First-principles data

IrAgNiCo (space group Pmm2); vdW-DF-cx; net magnetization 0.7 μB per atom
NiPt4Co (space group P4/mmm), +2.25% axial strain along [100] at fixed cross-section; HSE06; net magnetization 0.7 μB per atom
ilmenite-type sodium manganese trichloride; revM11; net magnetization 1.0 μB per atom
Co3Sr2O5 (space group Immm); r²SCAN (remark: doubtful: the cell isn't fully relaxed); net magnetization 0.8 μB per atom
GaNi2Mg (space group P4/mmm), at the lattice parameters of MgPd2Ga; r²SCAN; net magnetization 0.1 μB per atom
CoCsS2 (space group Immm), -3.6% axial strain in the [001] direction; HSE06; net magnetization 1.0 μB per atom
Al2Fe7 (space group P-3m1), at 6 gigapascals; rev-vdW-DF2; net magnetization 1.6 μB per atom
CoTlF6 (space group R-3); PBEsol; net magnetization 0.5 μB per atom
triiron aluminide (Fe3Al) (space group Fm-3m); HSE06; net magnetization 2.1 μB per atom; vs experiment: saturation moment per atom = 1.3 μB
Pt3CoO6 (space group Cmmm); r²SCAN (remark: not the ground state); net magnetization 0.3 μB per atom
Mn3MgSeTe3 (space group C2); optPBE-vdW; net magnetization 0.0 μB per atom
MnIrCoGe (space group F-43m), at 6 GPa; HSE06; net magnetization 1.3 μB per atom